| crystal | space group | case | functional | density of states within about 0.2 eV of the Fermi level [states/eV per atom] |
|---|---|---|---|---|
| LaIrAl2 | Cmcm | (001) surface, 3.7 Å film | DFT-PBEsol | 1.083 |
| rhombohedral NiCuAl2(11-20) surface | R3m, rhombohedral | 4.1 Å thick film | r2SCAN+rVV10 | 0.670 |